Simulation summary

compound; symmetry; theory; ΔHf [eV per atom]
Yb3K6P5S20; C2/c; r2SCAN+rVV10, corrected for spin-orbit coupling; -1.16
Ta2Rb3AsS11; Cc; PBE0; -0.95